Simulation summary

We ran HSE06 on Fe$_{2}$PtPdNi$_{2}$ [P4/mmm] (remark: doubtful: it relaxed to a cell whose proportions differ from the given one's by over 8%) and found that its elastic tensor component C$_{13}$ is 163.6 GPa, its elastic tensor component C$_{33}$ is 210.3 GPa, its elastic tensor component C$_{44}$ is 92.06 GPa, its maximum spin magnetic moment on a single atom is 3.534 μ_B, its ν$_{H}$ is 0.344 and its longitudinal acoustic velocity (polycrystalline average) is 4.835 km/s.
We ran HSE12s on Mg$_{4}$LaZn [Pmma] and found that its calculated bandgap is 0.00 eV.